Calculated properties

[r2SCAN+rVV10] Si(100)-(2×1) with one OH and one H on each dimer, all OH on the same side of the dimer row, after replacing 2.5 OH per nm² by Cl, 1.18 nm² surface cell: mean atoms-in-molecules (AIM) charge by Bader partitioning for added Cl with Si coordination number 1 = -0.78 e, mean length of the Cl-Si bonds formed by added Cl with Si coordination number 1 = 2.080 Å
[r2SCAN+rVV10] amorphous HfO2 with 6.7 OH/nm² after adsorption of 6.7 HCl/nm², 1.20 nm² surface cell (remark: a rebuilt layer, which a real surface needn't reach; one patch of a glass that a learned potential made): mean atoms-in-molecules (AIM) charge by Bader partitioning for added Cl with Hf coordination number 1 = -0.69 e, mean length of the Cl-Hf bonds formed by added Cl with Hf coordination number 1 = 2.500 Å
[r2SCAN+rVV10] hydroxylated rutile SnO2(110), with 4.7 terminal OH and 4.7 bridging OH per nm², after adsorbing 4.7 HF per nm², 1.29 nm² surface cell (remark: sensitive to the slab's thickness): mean atoms-in-molecules (AIM) charge by Bader partitioning for added F with Sn coordination number 1 = -0.76 e, mean length of the F-Sn bonds formed by added F with Sn coordination number 1 = 1.969 Å
[r2SCAN+rVV10] β-Si3N4(0001) with 6.0 × 10¹⁴ F/cm² and 6.0 × 10¹⁴ NH/cm², after taking up 4.0 × 10¹⁴ HF/cm², 1.50 nm² surface cell (remark: a rebuilt layer, which a real surface needn't reach): mean atoms-in-molecules (AIM) charge by Bader partitioning for added H with N coordination number 1 = 0.42 e, mean length of the H-N bonds formed by added H with N coordination number 1 = 1.009 Å
[r2SCAN+rVV10] (0001) surface of α-Al2O3 with 2.9 HF per nm² adsorbed on the clean surface, 1.37 nm² surface cell: mean atoms-in-molecules (AIM) charge by Bader partitioning for added F with Al coordination number 1 = -0.88 e, mean length of the F-Al bonds formed by added F with Al coordination number 1 = 1.649 Å
[r2SCAN+rVV10] AlN(10-10), with one F on each top Al and one H on each top N, after replacing 4.3 N per nm² by 3 F each, 0.93 nm² surface cell (remark: a rebuilt layer, which a real surface needn't reach): average Bader charge of added F bonded to 2 Al, at least one of which lies more than 0.6 Å above it = -0.93 e, average F-Al bond length for added F bonded to 2 Al (at least one of them more than 0.6 Å above the F) = 1.822 Å
[r2SCAN+rVV10] initially bare anatase TiO2(101) surface at an adsorbed HCl coverage of 3.4 nm⁻², 1.16 nm² surface cell: mean atoms-in-molecules (AIM) charge by Bader partitioning for added Cl with Ti coordination number 1 = -0.58 e, mean length of the Cl-Ti bonds formed by added Cl with Ti coordination number 1 = 2.280 Å
[r2SCAN+rVV10] initially bare α-MoO3(010), after adsorbing 0.8 HF per nm², 1.29 nm² cell (remark: the slab may be too thin): mean atoms-in-molecules (AIM) charge by Bader partitioning for added F with H coordination number 1 = -0.75 e, mean length of the F-H bonds formed by added F with H coordination number 1 = 0.932 Å
[r2SCAN+rVV10] initially unpassivated aluminum (100) surface with fluorine adsorbed to an areal density of 25.1 atoms/nm², 1.27 nm² surface cell (remark: a rebuilt layer, which a real surface needn't reach): mean atoms-in-molecules (AIM) charge by Bader partitioning for added F with Al coordination number 2 = -0.90 e, mean length of the F-Al bonds formed by added F with Al coordination number 2 = 1.850 Å
[r2SCAN+rVV10] Si0.5Ge0.5(100)-(2×1), one Cl per dimer atom, with 0.8 Cl per nm² then replaced by F, 1.23 nm² surface cell (remark: one random arrangement of the alloy): mean atoms-in-molecules (AIM) charge by Bader partitioning for added F with Si coordination number 1 = -0.87 e, mean length of the F-Si bonds formed by added F with Si coordination number 1 = 1.595 Å
[r2SCAN+rVV10] initially clean, siloxane-capped alpha-quartz SiO2(0001) after adsorption of 4.9 × 10¹⁴ HBr molecules/cm², 1.44 nm² surface cell (remark: a rebuilt layer, which a real surface needn't reach): mean atoms-in-molecules (AIM) charge by Bader partitioning for added H with O coordination number 1 = 0.62 e, mean length of the H-O bonds formed by added H with O coordination number 1 = 0.966 Å
[r2SCAN+rVV10] initially unpassivated copper (111) surface with sulfur adsorbed to an areal density of 9.1 atoms/nm², 0.66 nm² surface cell (remark: a rebuilt layer, which a real surface needn't reach): mean atoms-in-molecules (AIM) charge by Bader partitioning for added S with Cu coordination number 7 = -0.73 e, mean length of the S-Cu bonds formed by added S with Cu coordination number 7 = 2.402 Å
[r2SCAN+rVV10] initially bare NiSi(010), in the setting Pnma, whose b is the shortest axis, after adsorbing 7.1 Cl per nm², 1.13 nm² cell (remark: a rebuilt layer, which a real surface needn't reach; the starting surface has a lower form): mean atoms-in-molecules (AIM) charge by Bader partitioning for added Cl with Si coordination number 1 = -0.75 e, mean length of the Cl-Si bonds formed by added Cl with Si coordination number 1 = 2.061 Å
[r2SCAN+rVV10] initially unpassivated ruthenium (10-10) surface with oxygen adsorbed to an areal density of 4.4 atoms/nm², 0.92 nm² surface cell (remark: r2SCAN+rVV10's magnetism here may be an artefact): mean atoms-in-molecules (AIM) charge by Bader partitioning for added O with Ru coordination number 3 = -0.90 e, mean length of the O-Ru bonds formed by added O with Ru coordination number 3 = 2.007 Å
[r2SCAN+rVV10] initially clean monoclinic ZrO2(-111) with 0.8 HBr per nm² adsorbed, 1.33 nm² surface cell: mean atoms-in-molecules (AIM) charge by Bader partitioning for added H with O coordination number 1 = 0.60 e, mean length of the H-O bonds formed by added H with O coordination number 1 = 0.966 Å
[r2SCAN+rVV10] hydroxylated (111) face of MgO with chlorine in place of 13.1 of the original 13.1 bridge-bonded OH groups per square nanometer, 0.92 nm² surface cell (remark: a rebuilt layer, which a real surface needn't reach): mean atoms-in-molecules (AIM) charge by Bader partitioning for added Cl with Mg coordination number 3 = -0.88 e, mean length of the Cl-Mg bonds formed by added Cl with Mg coordination number 3 = 2.526 Å
[r2SCAN+rVV10] initially bare CoSi2(111), ending in a Si-Co-Si trilayer, after adsorbing 24.6 H per nm², 1.10 nm² surface cell (remark: a rebuilt layer, which a real surface needn't reach): mean Bader charge (added H bonded to 1 Co and 1 Si) = -0.44 e, mean H-Si bond length (added H bonded to 1 Co and 1 Si) = 1.690 Å, mean H-Co bond length (added H bonded to 1 Co and 1 Si) = 1.536 Å
[r2SCAN+rVV10] amorphous InGaZnO4 with 0.9 HF nm⁻² adsorbed on the clean surface, 1.16 nm² surface cell (remark: one patch of a glass that a learned potential made): mean atoms-in-molecules (AIM) charge by Bader partitioning for added H with O coordination number 1 = 0.61 e, mean length of the H-O bonds formed by added H with O coordination number 1 = 0.975 Å
[r2SCAN+rVV10] initially bare RuAl(110), after adsorbing 4.0 I per nm², 1.00 nm² cell (remark: r2SCAN+rVV10's magnetism here may be an artefact): mean atoms-in-molecules (AIM) charge by Bader partitioning for added I with Ru coordination number 2 = -0.33 e, mean length of the I-Ru bonds formed by added I with Ru coordination number 2 = 2.720 Å
[r2SCAN+rVV10] initially unpassivated nickel (111) surface with sulfur adsorbed to an areal density of 4.8 atoms/nm², 0.62 nm² surface cell: mean Bader atomic charge qB of added fcc-site S bonded to 3 neighboring Ni = -0.51 e, mean sulfur–nickel bond length for added sulfur bound to 3 nickel atoms in a face-centered cubic hollow site = 2.138 Å
[r2SCAN+rVV10] 4H-SiC(0001), with one H on each top Si atom, after adsorbing 3.1 HF per nm², 0.98 nm² surface cell (remark: a rebuilt layer, which a real surface needn't reach; on the hexagonally stacked one of this polytype's two terraces): mean atoms-in-molecules (AIM) charge by Bader partitioning for added H with C coordination number 1 = 0.03 e, mean length of the H-C bonds formed by added H with C coordination number 1 = 1.092 Å
[r2SCAN+rVV10] H-covered diamond(100) at 2.0 H atoms/nm², starting from the clean (2×1) symmetric-dimer surface, 1.01 nm² surface cell (remark: r2SCAN+rVV10's magnetism here may be an artefact): mean atoms-in-molecules (AIM) charge by Bader partitioning for added H with C coordination number 1 = 0.03 e, mean length of the H-C bonds formed by added H with C coordination number 1 = 1.090 Å
[r2SCAN+rVV10] monolayer MoS2 with 5.7 F per nm² adsorbed, 1.40 nm² surface cell (remark: a rebuilt layer, which a real surface needn't reach; its electronic state is in doubt): mean atoms-in-molecules (AIM) charge by Bader partitioning for added F with Mo coordination number 1 = -0.58 e, mean length of the F-Mo bonds formed by added F with Mo coordination number 1 = 1.855 Å
[r2SCAN+rVV10] initially bare wurtzite ZnO(10-10) slab with 4.5 adsorbed HBr per nm², 1.34 nm² surface cell: mean atoms-in-molecules (AIM) charge by Bader partitioning for added H with O coordination number 1 = 0.60 e, mean length of the H-O bonds formed by added H with O coordination number 1 = 0.977 Å